Computed values

* a-InGaZnO₄ (low density, 5.53 g/cc), O atom (of a hydroxyl; neighbours In at 2.26 Å (which has 6 O), In at 2.30 Å (6 O), In at 2.46 Å (6 O); H at 0.970 Å; 0.97 Å from the defect) at interstitial H (charge -1; as a hydroxyl; nearest metals In at 2.5 Å, In at 2.7 Å, Zn at 2.7 Å, In at 2.7 Å and In at 2.9 Å): HSE06 ΔSCF on r2SCAN geometries (remark: a learned potential made the glass; metals trap two of the electrons, and in HSE06 such forms are almost never as stable as charge +1; includes a lasting rearrangement of the glass; without the cell's charged background, about 0.2 eV higher per unit of positive charge) O 1s core-level binding energy shift relative to the O average in the defect-free film 0.69 eV
* V–Ta pair (neutral atoms, isolated), pair energy minus the sum of the isolated-atom energies, lowest state found: scalar-relativistic MP2 (remark: not checked against measurements; lacks spin-orbit coupling, which matters here; less sure, as one determinant describes the pair poorly) interatomic potential energy U(r) at r = 2 Å -0.803 eV
* SiHF₂ adsorbed on the Rh(211) surface: r2SCAN+rVV10//rev-vdW-DF2 (remark: the same calculation in rev-vdW-DF2 missed its lab check; some starts fell apart, so it may be short-lived; the slab's lower magnetic state isn't used) formation energy E_f with respect to gaseous HF, SiH₄ and H₂ -3.97 eV
* gaseous furan: ωB97X-D3(BJ) ZPE 1.926 eV
* bare molybdenum(110), bis(ethylcyclopentadienyl)ruthenium adsorbed on a full inhibitor layer of 3-hexyne (bound by hexyne → C6H9* + ½ H2; 3.3 per nm²), less one molecule per cell,, 1.54 nm² periodic slab model: r2SCAN+rVV10 (remark: not checked against measurements) molecular adsorption energy, E(surface + molecule) − E(surface) − E(molecule) -0.72 eV
* interstitial F in amorphous In-Ga-Zn oxide (In:Ga:Zn = 2:1:1), at a site where it rests at charge -1 as a fluoride ion, with F bonded to Zn at 1.96 Å, Zn at 2.03 Å, Fermi level at the conduction band minimum, against ½F2: r2SCAN (remark: a learned potential made the glass; not checked against measurements; one site in one model) energy required to form the defect in charge state -1 -3.01 eV
* cyclo[CH(SiCl₃)CHCHCHCH](a) → cyclo[CH(SiCl₂)CHCHCHCH](a) + Cl(a) step on a CoSi₂(111) slab with Si termination: harmonic transition-state theory on RPBE//rev-vdW-DF2 log10(k_rev/s⁻¹) at 300 °C, per site at unit coverages 3.5, base-10 logarithm of the reactive sticking coefficient at 300 °C -20.0
* 4H-carborundum, Nᵢ, spin magnetic moments of 1 and 0 μB in charge states 0 and -1, respectively, metastable in charge state -1: r2SCAN total mass-weighted distortion ΔQ (0/-1) 2.16 amu^½ Å, largest single-atom relaxation between charge states 0 and -1 0.38 Å